Simulation summary

| Crystal | Symmetry | System | Functional | Remark | log₁₀(N_vac/N_host) for a trapped H fraction of 0.5 at T = 100 °C | log₁₀(N_vac/N_host) for a trapped H fraction of 0.5 at T = 400 °C | log₁₀(N_vac/N_host) for a trapped H fraction of 0.5 at T = 800 °C |
|---|---|---|---|---|---|---|---|
| MoSi2 | I4/mmm | H bound to the Mo vacancy | r²SCAN+rVV10 on rescaled r²SCAN geometries | not checked against measurements | -9.8 | -5.7 | -3.8 |